[PBEsol] MgTaRh2 [P4/mmm], (110) slab, 4.3 Å thick film: mean nearest-neighbour distance = 2.607 Å, distance between the top and bottom atomic planes of the slab = 2.290 Å, minimum interatomic distance = 2.534 Å
[SCAN+rVV10] PdAg2 [I4/mmm], (001) slab, 5.9 Å thick film (remark: doubtful): E_vac − EF = 4.38 eV
[MS-B86bl] MgZrSb2 [P-3m1] (remark: doubtful: it includes the strain energy of another functional's geometry): ΔEf = -0.52 eV/atom
[PBEsol] La2AuGe [P4/mmm], platinum on the gold site, substitution level 1/8: length of lattice vector a = 3.629 Å, lattice constant c = 7.654 Å, average distance from the dopant site to its 8 nearest neighbors = 3.126 Å, ΔV/V (per-atom volumes) = -0.481 %
[PET-OMat-S (machine-learned potential)] SrSn4 [C2/c], antimony on the tin site (11-fold site), substitution level 1/24: substitution energy = 0.01 eV
[SOGGA] Rb3AuI2 [I4/mmm] (remark: doubtful): harmonic average of the effective mass of holes over crystal directions = 2.052 m₀
[r²SCAN] Cd2HgTe3 [Cc], lead on the mercury site, substitution level 1/6: substitution energy = 0.07 eV
[PBEsol] Pd5Cu2Sb [I4/mmm], (100) slab, 6.1 Å thick film: E_vac − EF = 4.84 eV